According to r²SCAN, K4Ba3PaO8 (space group C2/m, monoclinic) has a net magnetization of 0.037 T.